Calculated properties

TiCuAl [P-62m] by DFT (r2SCAN) -> unscreened Drude plasma energy 2.41 eV, minimum principal-axis bare plasma energy ħω_p,min 2.27 eV, lowest plasmon energy ħω_pl 16.09 eV, plasmonic quality factor −ε_1/ε_2 at 633 nm 0.00, solar absorptance of an opaque sample 44 %, daylight transmittance of a 10 nm film 22 %
Cr3SiB4 [Pmmm] by DFT (r2SCAN) -> density of states at the Fermi energy 0.31 per eV per atom